DFT results

Within r2SCAN, In3 Ti4 (space group P6/mmm) is found to have a states at the Fermi level of 0.45 per eV per atom.

LiLaSn2 (space group Cmcm) was studied in r2SCAN, where its states at the Fermi level equals 0.26 per eV per atom.

Within r2SCAN, Al5 Cu1 Hf1 (space group P4/mmm) is found to have a states at the Fermi level of 0.45 per eV per atom.

Eu2 O7 Pt2 (space group Fd3̄m) was studied in r2SCAN, where its states at the Fermi level equals 0.46 per eV per atom.

B2 Dy3 Ni13 (space group P6/mmm) was studied in r2SCAN, where its states at the Fermi level equals 0.51 per eV per atom.

Ag2 Br9 Ni1 Rb3 (space group P3̄m1) was studied in r2SCAN+U+rVV10, where its states at the Fermi level equals 0.24 per eV per atom.

HfTiRu (space group Amm2) was studied in r2SCAN, where its states at the Fermi level equals 0.70 per eV per atom.

Within r2SCAN, Cu5ZnGe (space group C2/c) is found to have a states at the Fermi level of 0.26 per eV per atom.

Co1 Ga1 Sn1 (space group F4̄3m) was studied in r2SCAN, where its states at the Fermi level equals 0.64 per eV per atom.

Within r2SCAN, Fe2 Sb2 Sn1 (space group C2/c) is found to have a states at the Fermi level of 0.62 per eV per atom.

Ca3 Mg7 Sn4 (space group C2/m) was studied in r2SCAN, where its states at the Fermi level equals 0.31 per eV per atom.

Within r2SCAN, Ba5In4Ga (space group P4/mmm) is found to have a states at the Fermi level of 0.071 per eV per atom.

Within r2SCAN, La1 Mg1 Pd4 (space group F4̄3m) is found to have a states at the Fermi level of 0.45 per eV per atom.

Within r2SCAN, Hf3 Sc2 Si4 (space group P2₁/c) is found to have a states at the Fermi level of 0.59 per eV per atom.

Within r2SCAN, Ga6 Ni4 Y1 (space group P6̄m2) is found to have a states at the Fermi level of 0.45 per eV per atom.

In7 Sc1 (space group Fm3̄m) was studied in r2SCAN, where its states at the Fermi level equals 0.47 per eV per atom.

Within r2SCAN, Ge1 Pt8 (space group I4/mmm) is found to have a states at the Fermi level of 1.11 per eV per atom.

Hf1 Mn1 Ru1 Ti1 (space group F4̄3m) was studied in r2SCAN, where its states at the Fermi level equals 0.69 per eV per atom.

TaNbRuPt (space group Pmmm) was studied in r2SCAN, where its states at the Fermi level equals 0.76 per eV per atom.

Cu1 Si1 Sr1 (space group P6₃/mmc) was studied in r2SCAN, where its states at the Fermi level equals 0.61 per eV per atom.

Within r2SCAN, Co2 La4 Mg5 (space group P2/m) is found to have a states at the Fermi level of 0.76 per eV per atom.

Within r2SCAN, Mn3 S6 Tl2 (space group C2/m) is found to have a states at the Fermi level of 0.38 per eV per atom.

As4 Ir1 La2 Rh3 (space group P4̄m2) was studied in r2SCAN, where its states at the Fermi level equals 0.54 per eV per atom.

Nb1 Pd6 Ta1 (space group Pmm2) was studied in r2SCAN, where its states at the Fermi level equals 0.51 per eV per atom.